formula & space group & system & experiment & method & result \\
\hline
(001)-oriented CsC$_{2}$N$_{5}$ surface & C2/c, monoclinic & 15.0 Å film & - & PBEsol & ionization potential 6.54 eV \\
yttrium sesquisulfide (Y$_{2}$S$_{3}$) & Pnma, orthorhombic & (010)-oriented surface, 3.8 Å film & bulk Y2S3 (monoclinic, P21/m): band gap = 2.58 eV & PBEsol & calculated E$_{gap}$ 2.73 eV \\
Mg3FeAl9Si5 & P-62m & Cd substituting for Al (3-fold site), 1 in 18 & - & r2SCAN & density of states within about 0.4 eV of the Fermi energy 0.201 states/eV per atom \\
Ge$_{2}$SeTe & R3m, rhombohedral & - & - & rev-vdW-DF2 & E$_{form}$ -0.12 eV per atom \\